Zr5N2(11-1) surface (space group C2/c, #15)
functional: GGA-PBEsol
workfunction: 3.23 eV

Sc5Te3(11-20) surface (space group P63/mcm, #193)
functional: r²SCAN+rVV10
workfunction: 3.76 eV

CdI2-type ZrTe2(0001) surface
functional: rev-vdW-DF2
workfunction: 5.09 eV

Ca13Au7(4-1-32) surface (space group R-3, #148)
functional: r2SCAN meta-GGA
workfunction: 2.87 eV